Simulation summary

Zr2V3Pt (space group P63/mmc), (10-10) surface, 13.2 Å film | HSEsol | computed E_gap 0.0 eV
Al6PSb5 (space group Pmm2, no. 25) | GGA-PBEsol | computed E_gap 0.6 eV
GaAlNi8Y4Ge6 (space group I-42m, no. 121) | DFT-LDA | computed E_gap 0.0 eV
intermetallic Ba2PtGa (space group R3m, no. 160) | rev-vdW-DF2 | computed E_gap 0.0 eV
magnesium zirconium oxide (Mg2ZrO4) (space group C2/m, no. 12) | rev-vdW-DF2 | computed E_gap 3.9 eV
radium silicide (Ra2Si) (space group Fm-3m, no. 225), (110) face, 11.4-Å-thick slab | r2SCAN meta-GGA (remark: doubtful: the gap is so narrow that the bands may be crossed or inverted) | computed E_gap 0.0 eV
intermetallic HgBi2 (space group P-3m1, no. 164), (11-20) face, 9.0-Å-thick slab | HSE06 hybrid DFT | computed E_gap 0.9 eV
M'-dysprosium tantalate, (010) face, 5.4-Å-thick slab | GGA-PBEsol (remark: not the ground state) | computed E_gap 0.0 eV
intermetallic TaSn2 (space group I4/mcm, no. 140), (101) face, 4.3-Å-thick slab | r2SCAN meta-GGA | computed E_gap 0.0 eV
barium carbide (space group C2/c, no. 15), (010) face, 9.4-Å-thick slab | optB88-vdW | computed E_gap 2.0 eV
Al5P3As2, slab model of the (010) surface, ~8 Å thick ({110} of the parent cubic lattice), outermost As replaced by Sb | GGA-PBEsol | computed E_gap 1.0 eV
AlGeO3 (space group P-31m, no. 162), (11-20) face, 7.3-Å-thick slab | GGA-PBEsol | computed E_gap 2.3 eV
intermetallic MoPt2Ag (space group P4/mmm, no. 123) | HISS+SOC | computed E_gap 0.0 eV
Co2Pt2Ni5 (space group C2/m), (100) surface, 10.2 Å film | GGA-PBEsol | computed E_gap 0.0 eV
MgZnSSe (space group R3m), (11-20) surface, 4.0 Å film | HSE06@PBE | computed E_gap 4.0 eV
beryllium zinc telluride (BeZn2Te3) (space group Imm2, no. 44), (100) face, 8.4-Å-thick slab | r2SCAN+rVV10 | computed E_gap 2.4 eV